gaseous BH2Br
functional: PBE0-D3(BJ)
permanent dipole moment: 0.52 D
HOMO energy (E_HOMO): -8.20 eV
calculated HOMO–LUMO separation: 6.20 eV
ZPVE: 54.0 kJ/mol
S° at 298 K: 246 J/(mol K)

an isolated pair of neutral Al and Se atoms, lowest electronic state found, positive if the Se end is positive
functional: scalar-relativistic r²SCAN
remark: the basis may hold a barely bound electron too tightly
electric dipole moment μ(r = 0.6 Å): 2.28 D

Mn + Co system (two neutral atoms in free space), lowest electronic state found, positive if the Co end is positive
functional: scalar-relativistic r²SCAN
electric dipole moment μ(r = 0.6 Å): -0.40 D
electric dipole moment μ(r = 0.7 Å): -1.50 D
electric dipole moment μ(r = 0.8 Å): -1.62 D
electric dipole moment μ(r = 0.9 Å): -1.35 D
electric dipole moment μ(r = 1 Å): -0.18 D
electric dipole moment μ(r = 1.1 Å): -0.26 D

gaseous InCl2
functional: ωB97X-D3(BJ)
molecular dipole moment: 2.73 D

an isolated pair of neutral Li and Ba atoms, lowest electronic state found, positive if the Ba end is positive
functional: scalar-relativistic r²SCAN
electric dipole moment μ(r = 0.35 Å): 1.76 D
electric dipole moment μ(r = 0.4 Å): 2.09 D
electric dipole moment μ(r = 0.45 Å): 4.26 D
electric dipole moment μ(r = 0.5 Å): -0.12 D
electric dipole moment μ(r = 0.6 Å): -0.69 D
electric dipole moment μ(r = 0.7 Å): -0.05 D

Ne + Zn system (two neutral atoms in free space), lowest electronic state found, positive if the Zn end is positive
functional: scalar-relativistic r²SCAN
electric dipole moment μ(r = 0.45 Å): 2.24 D
electric dipole moment μ(r = 0.5 Å): 2.68 D
electric dipole moment μ(r = 0.6 Å): 1.75 D
electric dipole moment μ(r = 0.7 Å): -2.18 D
electric dipole moment μ(r = 0.8 Å): -3.61 D
electric dipole moment μ(r = 0.9 Å): -4.02 D

gaseous ReS3, name: rhenium trisulfide
functional: ωB97M-V without VV10//ωB97X-D3(BJ)
molecular dipole moment: 0.70 D

gaseous Mo(OH)3, name: trihydroxomolybdenum
functional: ωB97M-V without VV10//ωB97X-D3(BJ)
molecular dipole moment: 1.11 D

H + Ge system (two neutral atoms in free space), lowest electronic state found, positive if the Ge end is positive
functional: scalar-relativistic r²SCAN
electric dipole moment μ(r = 0.6 Å): -0.20 D
electric dipole moment μ(r = 0.7 Å): -1.63 D
electric dipole moment μ(r = 0.8 Å): -1.61 D
electric dipole moment μ(r = 0.9 Å): -1.51 D
electric dipole moment μ(r = 1 Å): -1.34 D
electric dipole moment μ(r = 1.1 Å): -1.13 D

an isolated pair of neutral H and Sc atoms, lowest electronic state found, positive if the Sc end is positive
functional: scalar-relativistic r²SCAN
electric dipole moment μ(r = 0.25 Å): 0.10 D
electric dipole moment μ(r = 0.3 Å): 0.04 D
electric dipole moment μ(r = 0.35 Å): 0.09 D
electric dipole moment μ(r = 0.4 Å): 0.74 D
electric dipole moment μ(r = 0.45 Å): 0.85 D
electric dipole moment μ(r = 0.5 Å): 0.98 D

gaseous YHCl2
functional: PBE0-D3(BJ)
μ: 0.34 D
E(HOMO): -7.75 eV
calculated ε_LUMO − ε_HOMO: 5.14 eV
E_ZPE: 16.8 kJ/mol
standard molar entropy S°_m(298 K): 322 J/(mol K)
harmonic vibrational frequency of the most intense IR band: 1506 cm⁻¹

gaseous SiF(OH)3
functional: PBE0-D3(BJ)
μ: 2.11 D
E(HOMO): -9.53 eV
calculated ε_LUMO − ε_HOMO: 8.94 eV
E_ZPE: 122.2 kJ/mol
standard molar entropy S°_m(298 K): 337 J/(mol K)
harmonic vibrational frequency of the most intense IR band: 1011 cm⁻¹

C + W system (two neutral atoms in free space), lowest electronic state found, positive if the W end is positive
functional: scalar-relativistic r²SCAN
electric dipole moment μ(r = 1.1 Å): 2.27 D
electric dipole moment μ(r = 1.2 Å): 1.23 D
electric dipole moment μ(r = 1.3 Å): 1.92 D
electric dipole moment μ(r = 1.4 Å): 2.71 D
electric dipole moment μ(r = 1.5 Å): 3.35 D

Na + Re system (two neutral atoms in free space), lowest electronic state found, positive if the Re end is positive
functional: scalar-relativistic r²SCAN
electric dipole moment μ(r = 1.2 Å): -2.85 D
electric dipole moment μ(r = 1.3 Å): -2.99 D
electric dipole moment μ(r = 1.4 Å): -2.92 D
electric dipole moment μ(r = 1.5 Å): -2.97 D
electric dipole moment μ(r = 1.6 Å): -3.15 D
electric dipole moment μ(r = 1.8 Å): -3.76 D

an isolated pair of neutral F and Kr atoms, lowest electronic state found, positive if the Kr end is positive
functional: scalar-relativistic r²SCAN
electric dipole moment μ(r = 1 Å): 0.02 D
electric dipole moment μ(r = 1.1 Å): -0.18 D
electric dipole moment μ(r = 1.2 Å): -0.44 D
electric dipole moment μ(r = 1.3 Å): -0.62 D
electric dipole moment μ(r = 1.4 Å): -0.31 D
electric dipole moment μ(r = 1.5 Å): 0.31 D

gaseous FeH2(CO)2, name: dicarbonyldihydridoiron
functional: ωB97M-V without VV10//ωB97X-D3(BJ)
molecular dipole moment: 0.00 D

gaseous SbS, name: antimony monosulfide
functional: ωB97M-V without VV10//ωB97X-D3(BJ)
molecular dipole moment: 2.44 D

gaseous In(OEt)
functional: PBE0-D3(BJ)
μ: 1.44 D
E(HOMO): -6.66 eV
calculated ε_LUMO − ε_HOMO: 5.33 eV
E_ZPE: 180.3 kJ/mol
standard molar entropy S°_m(298 K): 329 J/(mol K)
harmonic vibrational frequency of the most intense IR band: 1179 cm⁻¹

Cu + As system (two neutral atoms in free space), lowest electronic state found, positive if the As end is positive
functional: scalar-relativistic r²SCAN
electric dipole moment μ(r = 0.25 Å): 0.24 D
electric dipole moment μ(r = 0.3 Å): 0.22 D
electric dipole moment μ(r = 0.35 Å): 0.67 D
electric dipole moment μ(r = 0.4 Å): 0.87 D
electric dipole moment μ(r = 0.45 Å): 1.74 D
electric dipole moment μ(r = 0.5 Å): 4.40 D

gaseous MoOI4
functional: PBE0-D3(BJ)
μ: 1.36 D
E(HOMO): -7.08 eV
calculated ε_LUMO − ε_HOMO: 1.82 eV
E_ZPE: 15.4 kJ/mol
standard molar entropy S°_m(298 K): 465 J/(mol K)
harmonic vibrational frequency of the most intense IR band: 1085 cm⁻¹

an isolated pair of neutral Sc and Au atoms, lowest electronic state found, positive if the Au end is positive
functional: scalar-relativistic r²SCAN
electric dipole moment μ(r = 0.3 Å): 0.00 D
electric dipole moment μ(r = 0.35 Å): 2.27 D
electric dipole moment μ(r = 0.4 Å): 0.26 D
electric dipole moment μ(r = 0.45 Å): -2.94 D
electric dipole moment μ(r = 0.5 Å): -1.79 D
electric dipole moment μ(r = 0.6 Å): -4.36 D

gaseous [ZnH(SH)]2
functional: PBE0-D3(BJ)
μ: 0.27 D
E(HOMO): -7.71 eV
calculated ε_LUMO − ε_HOMO: 6.41 eV
E_ZPE: 84.4 kJ/mol
standard molar entropy S°_m(298 K): 375 J/(mol K)
harmonic vibrational frequency of the most intense IR band: 1932 cm⁻¹

gaseous Sn(CH3O)Cl3
functional: ωB97X-D3(BJ)
molecular dipole moment: 1.60 D

Co + Ag system (two neutral atoms in free space), lowest electronic state found, positive if the Ag end is positive
functional: scalar-relativistic r²SCAN
electric dipole moment μ(r = 1.3 Å): -0.19 D
electric dipole moment μ(r = 1.4 Å): -0.54 D
electric dipole moment μ(r = 1.5 Å): -0.62 D
electric dipole moment μ(r = 1.6 Å): -0.52 D
electric dipole moment μ(r = 1.8 Å): -0.51 D
electric dipole moment μ(r = 2 Å): -0.49 D